First-principles data

Crystal	Space group	System	Method	Calculated minimum direct band gap [eV]	experiment
MgZnSe₂	No. 186	-	PBE+D3	1.813	-
TiWO5	Pm	-2% biaxial strain in the (001) plane	optB88-vdW	1.534	-
zinc-blende AlP	-	(110) biaxial strain, ε = +2.4%	LDA	2.656	unstrained AlP (zincblende, F-43m): smallest direct gap 3.63 eV (at zone centre, extrapolated to 0 K)
HfZrS₄	No. 59	-	PBE	0.825	-
Bi₂Sc₂SeS₃Te₂	-	2D sheet	PBEsol	0.847	-
HfZrGe₂O₈	No. 82	-	HSE06	5.878	-
HgO	No. 154	under biaxial strain of +1.5% in the (0001) plane, other dimensions fixed	HSE06@PBE	2.469	-
Se₃Cl₂	No. 14	-2.4% uniaxial deformation along [100]	HSE06@PBE	2.394	-
InAlO₃	No. 155	(112̄0) biaxial strain, ε = -0.8%	HSE06@PBE	4.555	-
Ga₄SbP₃	No. 215	-	GW (G0W0@PBE)	0.882	-
In₈P₇As	No. 42	-	HSE06@PBE	1.182	-
MgPbO₂	No. 129	-0.8% uniaxial deformation along [001]	WC	1.793	-